DFT results

[r²SCAN+SOC] Ga3AsSe3 (space group Cm, No. 8), CB electrons (remark: The undoped crystal's own electrons and holes change the coefficient by 10 μV/K or more up to 10¹⁸ per cm³ at 900 K, and the second set's often at heavier doping and lower temperature too. Those values hang on the gap, and on giving electrons and holes the same relaxation time. r2SCAN usually makes a gap too narrow. HSE06 gives these bands a gap of 1.31 eV): 300 K Seebeck coefficient when doped to 1e+18 carriers per cubic centimeter = -242 uV/K, 300 K Seebeck coefficient when doped to 1e+19 carriers per cubic centimeter = -89 uV/K, 300 K Seebeck coefficient when doped to 1e+20 carriers per cubic centimeter = -51 uV/K
[HSE06+SOC] Cd(H2PO3)2·H2O (space group P-1, No. 2), CB electrons: 300 K Seebeck coefficient when doped to 1e+18 carriers per cubic centimeter = -607 uV/K, 300 K Seebeck coefficient when doped to 1e+19 carriers per cubic centimeter = -409 uV/K, 300 K Seebeck coefficient when doped to 1e+20 carriers per cubic centimeter = -215 uV/K, 300 K Seebeck coefficient when doped to 1e+21 carriers per cubic centimeter = -50 uV/K
[r²SCAN+SOC] BaIn(BF4)F2 (space group P1), holes (remark: The holes are so heavy that they may hop rather than move in bands, which the calculation assumes): 300 K Seebeck coefficient when doped to 1e+18 carriers per cubic centimeter = 724 uV/K, 300 K Seebeck coefficient when doped to 1e+19 carriers per cubic centimeter = 526 uV/K, 300 K Seebeck coefficient when doped to 1e+20 carriers per cubic centimeter = 328 uV/K, 300 K Seebeck coefficient when doped to 1e+21 carriers per cubic centimeter = 137 uV/K
[HSE06+SOC] Rb2KBiF6 (space group Fm-3m, No. 225), CB electrons (remark: The electrons are so heavy that they may hop rather than move in bands, which the calculation assumes): 300 K Seebeck coefficient when doped to 1e+18 carriers per cubic centimeter = -775 uV/K, 300 K Seebeck coefficient when doped to 1e+19 carriers per cubic centimeter = -576 uV/K, 300 K Seebeck coefficient when doped to 1e+20 carriers per cubic centimeter = -378 uV/K, 300 K Seebeck coefficient when doped to 1e+21 carriers per cubic centimeter = -176 uV/K
[HSE06+SOC] Cu2InGaTe4 (space group I-42m), electrons: 300 K Seebeck coefficient when doped to 1e+18 carriers per cubic centimeter = -353 uV/K, 300 K Seebeck coefficient when doped to 1e+19 carriers per cubic centimeter = -168 uV/K, 300 K Seebeck coefficient when doped to 1e+20 carriers per cubic centimeter = -50 uV/K
[HSE06+SOC] Ag2GeSe2S (space group Cmc21, No. 36), free holes: 300 K Seebeck coefficient when doped to 1e+18 carriers per cubic centimeter = 517 uV/K, 300 K Seebeck coefficient when doped to 1e+19 carriers per cubic centimeter = 320 uV/K, 300 K Seebeck coefficient when doped to 1e+20 carriers per cubic centimeter = 138 uV/K, 300 K Seebeck coefficient when doped to 1e+21 carriers per cubic centimeter = 48 uV/K
[HSE06+SOC] BaSrZn2O2Te2 (space group P3m1), holes: 300 K Seebeck coefficient when doped to 1e+18 carriers per cubic centimeter = 428 uV/K, 300 K Seebeck coefficient when doped to 1e+19 carriers per cubic centimeter = 236 uV/K, 300 K Seebeck coefficient when doped to 1e+20 carriers per cubic centimeter = 86 uV/K, 300 K Seebeck coefficient when doped to 1e+21 carriers per cubic centimeter = 18 uV/K
[HSE06+SOC] Sr2Nb2O7 (space group C2/m, No. 12), free holes: 300 K Seebeck coefficient when doped to 1e+18 carriers per cubic centimeter = 614 uV/K, 300 K Seebeck coefficient when doped to 1e+19 carriers per cubic centimeter = 417 uV/K, 300 K Seebeck coefficient when doped to 1e+20 carriers per cubic centimeter = 229 uV/K, 300 K Seebeck coefficient when doped to 1e+21 carriers per cubic centimeter = 99 uV/K